Task: estimate the rev-vdW-DF2 result for the reaction cyclo[CH2CH2CHCHCH]* → CpH* + H* on Ru(10-11) (remark: not checked against measurements).
Answer: reaction energy (each species adsorbed separately) -0.63 eV

Q: What does RPBE//r²SCAN+rVV10 give for the reaction CF3C2H4SH → C3H4F3S* + H* (by C-H scission, with the H going to the surface's N) on clean TiN(100) surface (lateral cell area: 1.16 nm²) (remark: not checked against measurements)?
A: The reaction energy (from the separated reactants to the adsorbed products, with the surface annealed) is 1.26 eV.

Task: estimate the r²SCAN+rVV10//rev-vdW-DF2 result for the reaction Ti(CH3)Cl2* + AlH3Cl* → TiH(CH3)Cl2* + AlH2Cl* on Al-terminated γ-TiAl(110) (remark: this method puts whole depositions too far uphill; the energy of spin polarization is rev-vdW-DF2's; a bond is so stretched that an adsorbate may be little more than its pieces; the slab's lower magnetic state isn't used).
Answer: reaction energy (each species adsorbed separately) -0.34 eV

Q: What does ωB97M-V//r²SCAN+rVV10 give for the reaction Hf(NMe2)4 → HfC8H24N4(H)* (in which the surface's O-H bond parts, with what it took from the surface in brackets; Hf(NMe2)4 = tetrakis(dimethylamido)hafnium) at a full inhibitor layer of butylamine (bound by BuNH2 + OH* → C4H10N* + H2O; 4.2 per nm²) on amorphous HfO2 with 6.7 OH per nm² (1.19 nm² cell) (remark: not checked against measurements; a product has no bond to the surface, and might desorb; one patch of a glass that a learned potential made)?
A: The reaction energy (from the separated reactants to the adsorbed products) is 0.01 eV.

Task: estimate the optB88-vdW//r²SCAN+rVV10 result for the reaction [C6H5N]H* + HfCl4 → [C6H5N]HfCl3* + HCl at a full inhibitor layer of aniline (bound by aniline → C6H6N* + H*; 1.4 per nm²) on dehydrated surface of amorphous SiO2 bearing strained, exposed Si centers and 1.4 free OH groups per square nanometer (lateral cell area: 1.45 nm²) (remark: not checked against measurements; one patch of a glass that a learned potential made; the slab has a lower form).
Answer: reaction energy (from the separated reactants to the separated products) 0.19 eV

Q: What does rev-vdW-DF2 give for the reaction Mo((CH3)3CN)2(N(CH3)2)(NH2)* → Mo((CH3)3CN)2(N(CH3)2)(NH)* + H* on Mo/N-terminated β-Mo2N(001) (remark: this method puts whole depositions too far uphill; the program warned about an electronic state)?
A: The reaction energy (each species adsorbed separately) is 0.28 eV.

Q: What does r²SCAN+rVV10//rev-vdW-DF2 give for the surface step RhCl* + H* → Rh* + HCl* on the Rh(111) surface (remark: this method puts whole depositions too far uphill; the slab's lower magnetic state isn't used)?
A: The reaction energy (each species adsorbed separately) is 1.70 eV.

Q: What does RPBE//r²SCAN+rVV10 give for the reaction Mo(CO)6 → Mo(CO)5* + CO* on clean Mo(110) (lateral cell area: 1.12 nm²) (remark: not checked against measurements)?
A: The reaction energy (from the separated reactants to the adsorbed products, with the surface annealed) is -2.85 eV.

Q: What does r²SCAN+rVV10//rev-vdW-DF2 give for the decomposition of surface-bound SiBr3N(CH3)2 to surface-bound N(CH3)2 and SiBr3 on silicon-terminated TaSi2(10-12) (remark: not checked against measurements)?
A: The reaction energy (each species adsorbed separately) is -1.05 eV.

Task: estimate the rev-vdW-DF2 result for the splitting of surface-bound Rh(CH3CH(CH2)CH3)(PF3)2 into Rh(PF3)2 and CH3CH(CH2)CH3 adsorbates on the aluminum/rhodium-terminated (110) face of RhAl (remark: this method puts whole depositions too far uphill).
Answer: reaction energy (each species adsorbed separately) -0.44 eV

Q: What does r²SCAN+rVV10//rev-vdW-DF2 give for the reaction CH3C(N)NC(CH2)CHO* → CH3C(N)NC(CH2)CO* + H* on Cu(111) (remark: not checked against measurements)?
A: The reaction energy (each species adsorbed separately) is 0.47 eV.

Task: estimate the RPBE//r²SCAN+rVV10 result for the reaction Te (adatom) + As (top layer) → Te (top layer) + As (adatom) (an adatom's exchange into the top layer) on clean (110) surface of AlAs (1.36 nm² slab cell) (remark: not checked against measurements).
Answer: reaction energy 0.02 eV

Q: What does optB88-vdW//rev-vdW-DF2 give for the elementary step Al(C2H5)3* + TaCl5* → Al(C2H5)3Cl* + TaCl4* on Al-terminated Al3Ta(110) (remark: this method puts whole depositions too far uphill; the program warned about an electronic state)?
A: The reaction energy (each species adsorbed separately) is -0.81 eV.

Q: What does r²SCAN+rVV10 give for the reaction [C2H3O2]* + Mo(NMe2)4 → NMe2* + [C2H3O2]Mo(NMe2)3 (Mo(NMe2)4 = tetrakis(dimethylamido)molybdenum) at a full inhibitor layer of acetic acid (bound by AcOH + NH2* → C2H3O2* + NH3; 4.3 per nm²), less one molecule per cell, on NH2/NH-terminated amorphous Si3N4 (4.3 NH2/nm², 4.3 NH/nm²) (lateral cell area: 1.16 nm²) (remark: not checked against measurements; its edge-sharing tetrahedra may be unusually reactive; one patch of a glass that a learned potential made; the slab has a lower form)?
A: The reaction energy (from the separated reactants to the adsorbed products) is -1.25 eV and the reaction energy (from the separated reactants to the separated products) is -0.42 eV.

Task: estimate the optB88-vdW//rev-vdW-DF2 result for the reaction CH2C(CH)CH2* → CH2CCH2* + CH* on Si-terminated tetragonal WSi2(112) (remark: not checked against measurements; the surface itself rearranges).
Answer: reaction energy (each species adsorbed separately) 0.15 eV

Q: What does optB88-vdW//rev-vdW-DF2 give for MoI4* + SiH3* -> MoI3* + SiH3I* on Si-terminated tetragonal MoSi2 (112) (remark: this method puts whole depositions too far uphill)?
A: The reaction energy (each species adsorbed separately) is -0.55 eV.

Q: What does rev-vdW-DF2//r²SCAN+rVV10 give for the etch step *W + *F → WF(g) (the W is an adatom, and takes F from the terrace) on W(110) whose terrace holds 0.9 F atoms per nm² (lateral cell area of 1.13 nm²) (remark: not checked against measurements; a structure isn't fully relaxed)?
A: The reaction energy (to the adsorbed products, before desorption) is 0.09 eV.

Q: What does RPBE//rev-vdW-DF2 give for the H2O + I → HI + OH reaction with all species adsorbed on Al/Co-terminated CoAl(110) (remark: not checked against measurements)?
A: The reaction energy (each species adsorbed separately) is 1.33 eV.

Task: estimate the rev-vdW-DF2//r²SCAN+rVV10 result for the reaction Bi (adatom) + As (top layer) → Bi (top layer) + As (adatom) (an adatom's exchange into the top layer) on clean Si(001)-2×1, with its top layer of As (2.36 nm² cell) (remark: not checked against measurements).
Answer: reaction energy 0.71 eV and reaction energy (to the product, at the best site found) 0.55 eV

Task: estimate the RPBE//r²SCAN+rVV10 result for the reaction Si2H5* → SiH* + SiH4(g) (elimination from an adsorbed fragment; the group's SiH3 leaves with one of its own H atoms) at two bonded surface atoms (Ge-Si2H5 and Ge-H) on otherwise H-covered Si(110) (1.25 nm² cell) (remark: not checked against measurements).
Answer: reaction energy (to the separated products) 1.59 eV

Task: estimate the optB88-vdW//rev-vdW-DF2 result for the reaction Co(iPr-amd)* → Co(CH3CH(CH3)NC(CH3)NC(CH3)CH3)* + H* on Co/Si-terminated CoSi(100) (iPr-amd: N,N'-diisopropylacetamidinate) (remark: this method puts whole depositions too far uphill).
Answer: reaction energy (each species adsorbed separately) 0.20 eV

Task: estimate the optB88-vdW//r²SCAN+rVV10 result for the reaction HfCp2Me2 → Hf(C5H5)Me2* + C5H5* (HfCp2Me2 = bis(cyclopentadienyl)dimethylhafnium) on bare C54-TiSi2(001) slab (lateral cell area: 1.57 nm²) (remark: not checked against measurements; other bonds change too; the slab has a lower form).
Answer: reaction energy (from the separated reactants to the adsorbed products) -2.42 eV

Task: estimate the r²SCAN on r²SCAN+rVV10 geometries result for the reaction Si-O + HCl → Si-Cl + H-O of one molecule with one Si-O bond in fluorinated silicate glass (SiOF) containing 7 at.% F (Si36F8O68 cell) (lowest obtained in a survey of bonds of the same type) (remark: the same calculation in r2SCAN+rVV10 missed its lab check on reaction energies; the glass is a bond-switching model).
Answer: reaction energy (from the free gas and the empty glass, negative if favourable) -0.02 eV

Task: estimate the RPBE//rev-vdW-DF2 result for SiClCH2CHCH2* → CH2CHCH2* + SiCl* on Ni-terminated δ-Ni2Si(100) (lattice parameters b < a < c) (remark: not checked against measurements).
Answer: reaction energy (each species adsorbed separately) -0.17 eV